compound  space group  system  method  remark  result  experiment
tetragonal ordered Hf₀.₅Ti₀.₅N  P4/mmm, no. 123  neutral N vacancy defect (Vac_N) (next to 4 Hf and 2 Ti), supercell size: 32 atoms  PBE  -  DOS near EF (about ±0.4 eV) 0.437 states/eV per atom  -
trigonal In₂AlP₂As  P3m1, no. 156  (112̄0)-oriented surface, 8.2 Å thick  LDA  -  IP 5.5 eV  -
LiIrGa2  Fm-3m  (110) surface, 8.5 Å film  PET-OMat-S (machine-learned potential)  -  surface energy 0.9 J/m^2  -
monoclinic ordered Ge₀.₂₅Si₀.₇₅  C2, no. 5  (100)-oriented surface, hydrogen-terminated film, 13.5 Å thick  r2SCAN  -  electron affinity χ 4.1 eV  -
trigonal Te  P3₁21, no. 152  (101̄1)-oriented surface, 9.5 Å thick  PBE  -  electron affinity χ 4.4 eV  Te (P3121): electron affinity = 4.6 eV
marcasite-type RuAs₂  -  (010)-oriented surface, 9.3 Å thick  HSE06  doubtful: the step to a band edge, which was taken from another method's bands, may not hold here  electron affinity χ 5.0 eV  -
trigonal PdTeSe  P3m1, no. 156  neutral Pd vacancy defect (Vac_Pd), supercell size: 27 atoms  PBE  -  average outward movement of the atoms coordinating the defect site 0.299 angstrom; maximum change in position of a host atom 0.411 angstrom  -
monoclinic Hf₂CuAl₃  Cm, no. 8  neutral Al vacancy defect (Vac_Al) (next to 2 Al and 1 Cu), supercell size: 36 atoms  PBEsol  -  average outward movement of the atoms coordinating the defect site -0.174 angstrom; maximum change in position of a host atom 0.202 angstrom  -